Calculated properties

Within ωB97X-D3(BJ), the transition state of the gas-phase reaction Mo(N(CH3)2)4 + cyclo[NHSiH2NHSiH2] → Mo(cyclo[NSiH2NHSiH2])(N(CH3)2)3 + HN(CH3)2 (singlet path; second reactant: a molecular model of a silazane ring of two Si; surface modeled: silicon nitride) is found to have a breaking Mo–N bond length of 2.14 Å, a Mo–N Mayer BO (bond being broken) of 0.62, a breaking H–N bond length of 1.23 Å, a H–N Mayer BO (bond being broken) of 0.50, a d(Mo–N) of the forming bond of 2.39 Å and a MBO(Mo···N) for the bond being formed of 0.37.